elpasolite Rb2KGaF6: calculated and measured properties

Lattice constant a
- calculated, DFT (PBEsol): 8.817 Å
- calculated, HSE06 hybrid DFT: 8.885 Å
- calculated, DFT (PBE): 8.965 Å
- experiment: 8.807 Å (cubic Fm-3m)